Simulation summary

When interstitial hydrogen in TmNi2Ge2 (I4/mmm) is calculated with DFT-r2SCAN (remark: 4f moments left out), the H–host binding energy for a single guest atom is -0.35 eV, the V(host + one H atom) − V(host) is 2.6 Å3 and the net cell magnetic moment change ΔM for one added H atom is 0.00 Bohr magnetons.

When interstitial hydrogen in DyGa2Te2 (P-3m1) is calculated with DFT-r2SCAN (remark: 4f moments left out), the H–host binding energy for a single guest atom is 0.12 eV, the V(host + one H atom) − V(host) is 10.2 Å3 and the net cell magnetic moment change ΔM for one added H atom is 0.00 Bohr magnetons.

When interstitial hydrogen in PuIr4B4 (P4_2/n) is calculated with DFT-r2SCAN, the H–host binding energy for a single guest atom is -0.70 eV, the V(host + one H atom) − V(host) is 2.6 Å3 and the net cell magnetic moment change ΔM for one added H atom is 0.01 Bohr magnetons.

When interstitial hydrogen in ThAl4 (Imma) is calculated with DFT-r2SCAN, the H–host binding energy for a single guest atom is -0.02 eV, the V(host + one H atom) − V(host) is 1.2 Å3 and the net cell magnetic moment change ΔM for one added H atom is 0.00 Bohr magnetons.

When interstitial hydrogen in Sr3MgAl8 (P4/mmm) is calculated with DFT-r2SCAN, the H–host binding energy for a single guest atom is 0.57 eV, the V(host + one H atom) − V(host) is -6.0 Å3 and the net cell magnetic moment change ΔM for one added H atom is 0.00 Bohr magnetons.

We ran DFT-r2SCAN on interstitial hydrogen in PdGa5 (I4/mcm) and found that its H–host binding energy for a single guest atom is -0.57 eV, its V(host + one H atom) − V(host) is 5.0 Å3 and its net cell magnetic moment change ΔM for one added H atom is 0.00 Bohr magnetons.

We ran DFT-r2SCAN on interstitial hydrogen in NdPt2Ge2 (P4/nmm) (remark: 4f moments left out) and found that its H–host binding energy for a single guest atom is -0.31 eV, its V(host + one H atom) − V(host) is 2.6 Å3 and its net cell magnetic moment change ΔM for one added H atom is 0.00 Bohr magnetons.

We ran BEEF-vdW on interstitial hydrogen in CaPd3 (Pm-3m) and found that its H–host binding energy for a single guest atom is 0.27 eV, its V(host + one H atom) − V(host) is 2.3 Å3 and its net cell magnetic moment change ΔM for one added H atom is 0.00 Bohr magnetons.

When interstitial hydrogen in PrHoAl4 (P6/mmm) is calculated with BEEF-vdW (remark: 4f moments left out), the H–host binding energy for a single guest atom is 0.15 eV, the V(host + one H atom) − V(host) is 0.8 Å3 and the net cell magnetic moment change ΔM for one added H atom is 0.00 Bohr magnetons.

When interstitial hydrogen in La2ThAl4 (Immm) is calculated with DFT-r2SCAN, the H–host binding energy for a single guest atom is 0.98 eV, the V(host + one H atom) − V(host) is 0.2 Å3 and the net cell magnetic moment change ΔM for one added H atom is -0.83 Bohr magnetons.

When interstitial hydrogen in ThNiSn (F-43m) is calculated with DFT-r2SCAN, the H–host binding energy for a single guest atom is -0.30 eV, the V(host + one H atom) − V(host) is 3.1 Å3 and the net cell magnetic moment change ΔM for one added H atom is 0.00 Bohr magnetons.

We ran DFT-r2SCAN on interstitial H in LaY2Pd (Pnma) and found that its H–host binding energy for a single guest atom is 1.01 eV, its V(host + one H atom) − V(host) is 1.9 Å3 and its net cell magnetic moment change ΔM for one added H atom is -0.81 Bohr magnetons.

When interstitial H in Gd3Y2Pt2Sb (I-42m) is calculated with DFT-r2SCAN, the H–host binding energy for a single guest atom is 1.15 eV, the V(host + one H atom) − V(host) is 1.2 Å3 and the net cell magnetic moment change ΔM for one added H atom is -0.07 Bohr magnetons.

We ran DFT-r2SCAN on interstitial hydrogen in CaY2Cu4 (Immm) and found that its H–host binding energy for a single guest atom is 0.87 eV, its V(host + one H atom) − V(host) is -0.9 Å3 and its net cell magnetic moment change ΔM for one added H atom is 0.00 Bohr magnetons.

We ran DFT-r2SCAN on interstitial H in Ir2BeAl (Fm-3m) and found that its H–host binding energy for a single guest atom is -0.74 eV, its V(host + one H atom) − V(host) is 3.4 Å3 and its net cell magnetic moment change ΔM for one added H atom is 0.00 Bohr magnetons.

When interstitial hydrogen in C54 titanium disilicide (Fddd) is calculated with DFT-r2SCAN, the H–host binding energy for a single guest atom is -0.56 eV, the V(host + one H atom) − V(host) is 2.2 Å3 and the net cell magnetic moment change ΔM for one added H atom is 0.00 Bohr magnetons.

When interstitial hydrogen in ErThAl4 (P6/mmm) is calculated with DFT-r2SCAN (remark: 4f moments left out), the H–host binding energy for a single guest atom is 0.19 eV, the V(host + one H atom) − V(host) is 1.1 Å3 and the net cell magnetic moment change ΔM for one added H atom is 0.00 Bohr magnetons.

We ran DFT-r2SCAN on interstitial hydrogen in ZrTi2B6 (P6/mmm) and found that its H–host binding energy for a single guest atom is -1.55 eV, its V(host + one H atom) − V(host) is 2.1 Å3 and its net cell magnetic moment change ΔM for one added H atom is 0.00 Bohr magnetons.

When interstitial hydrogen in Dy5Pd2Bi (I4/mcm) is calculated with DFT-r2SCAN (remark: 4f moments left out), the H–host binding energy for a single guest atom is 1.10 eV, the V(host + one H atom) − V(host) is 1.2 Å3 and the net cell magnetic moment change ΔM for one added H atom is 0.00 Bohr magnetons.

When interstitial hydrogen in ScNi4Al8 (I4/mmm) is calculated with DFT-r2SCAN, the H–host binding energy for a single guest atom is -0.39 eV, the V(host + one H atom) − V(host) is 2.1 Å3 and the net cell magnetic moment change ΔM for one added H atom is 0.00 Bohr magnetons.

We ran DFT-r2SCAN on interstitial H in ZrAl3-type Pd3Tl (I4/mmm) and found that its H–host binding energy for a single guest atom is 0.29 eV, its V(host + one H atom) − V(host) is 2.2 Å3 and its net cell magnetic moment change ΔM for one added H atom is 0.00 Bohr magnetons.

We ran DFT-r2SCAN on interstitial hydrogen in ScMnCoSi2 (I-4m2) and found that its H–host binding energy for a single guest atom is -0.50 eV, its V(host + one H atom) − V(host) is 3.0 Å3 and its net cell magnetic moment change ΔM for one added H atom is 0.93 Bohr magnetons.

When interstitial H in ReAlSi (Cmcm) is calculated with DFT-r2SCAN, the H–host binding energy for a single guest atom is -1.77 eV, the V(host + one H atom) − V(host) is 3.2 Å3 and the net cell magnetic moment change ΔM for one added H atom is 0.00 Bohr magnetons.

We ran DFT-r2SCAN on interstitial hydrogen in Tm5Pd2Bi (I4/mcm) (remark: 4f moments left out) and found that its H–host binding energy for a single guest atom is 1.10 eV, its V(host + one H atom) − V(host) is 2.4 Å3 and its net cell magnetic moment change ΔM for one added H atom is 0.00 Bohr magnetons.

We ran DFT-r2SCAN on interstitial hydrogen in UCu4Al8 (I4/mmm) and found that its H–host binding energy for a single guest atom is -0.57 eV, its V(host + one H atom) − V(host) is 1.6 Å3 and its net cell magnetic moment change ΔM for one added H atom is 0.04 Bohr magnetons.

When interstitial hydrogen in PaOsSi3 (I4mm) is calculated with DFT-r2SCAN, the H–host binding energy for a single guest atom is -0.62 eV, the V(host + one H atom) − V(host) is 2.7 Å3 and the net cell magnetic moment change ΔM for one added H atom is 0.10 Bohr magnetons.

We ran DFT-r2SCAN on interstitial hydrogen in Tm3Y2Pd2Tl (I-42m) (remark: 4f moments left out) and found that its H–host binding energy for a single guest atom is 1.25 eV, its V(host + one H atom) − V(host) is -0.1 Å3 and its net cell magnetic moment change ΔM for one added H atom is -1.33 Bohr magnetons.

We ran DFT-r2SCAN on interstitial hydrogen in DyZrGa6 (Fm-3m) (remark: 4f moments left out) and found that its H–host binding energy for a single guest atom is -0.88 eV, its V(host + one H atom) − V(host) is 5.2 Å3 and its net cell magnetic moment change ΔM for one added H atom is 0.00 Bohr magnetons.

When interstitial H in ScCu2Si2 (I4/mmm) is calculated with BEEF-vdW, the H–host binding energy for a single guest atom is -1.11 eV, the V(host + one H atom) − V(host) is 2.5 Å3 and the net cell magnetic moment change ΔM for one added H atom is 0.00 Bohr magnetons.

We ran DFT-r2SCAN on interstitial hydrogen in La2Pt (Pnma) and found that its H–host binding energy for a single guest atom is 0.89 eV, its V(host + one H atom) − V(host) is -7.8 Å3 and its net cell magnetic moment change ΔM for one added H atom is -2.41 Bohr magnetons.

When interstitial hydrogen in HfCoGa5 (P4/mmm) is calculated with DFT-PBE, the H–host binding energy for a single guest atom is -0.80 eV, the V(host + one H atom) − V(host) is 3.8 Å3 and the net cell magnetic moment change ΔM for one added H atom is 0.00 Bohr magnetons.

We ran DFT-r2SCAN on interstitial hydrogen in YScNi (Pnma) and found that its H–host binding energy for a single guest atom is 0.90 eV, its V(host + one H atom) − V(host) is 2.2 Å3 and its net cell magnetic moment change ΔM for one added H atom is 0.00 Bohr magnetons.